First-principles data

Within HSE06 on r²SCAN geometries, an O atom (bonded to 1 In and 2 Ga; 2.67 Å from the defect) at an O vacancy (charge 0; the missing O was bonded to 2 In and 1 Ga; nearest metals Ga at 1.5 Å, In at 1.7 Å, In at 2.5 Å, Ga at 2.8 Å and Zn at 3.1 Å) in amorphous mixed oxide of indium, gallium and zinc in the atomic proportions 2:3:1 (remark: such values missed their lab check; a learned potential made the glass) is found to have a ¹⁷O quadrupolar coupling constant C_Q of 5.82 MHz.